Computed values

Formula	Case	Functional	Reacting Al–C bond distance at the saddle point [Å]	Reacting Al–Mo bond distance at the saddle point [Å]	Reacting C–Mo bond distance at the saddle point [Å]
Mo (110), bare	reaction Al(iBu)3 → Al(iBu)2* + iBu* (Al(iBu)3 = triisobutylaluminium) at a full inhibitor layer of (dimethylamino)trimethylsilane (bound by SiMe3(NMe2) → SiC5H14N* + ½ H2; 2.0 per nm²), less one molecule per cell,, surface cell area 1.54 nm²	r2SCAN+rVV10	2.56	2.72	2.36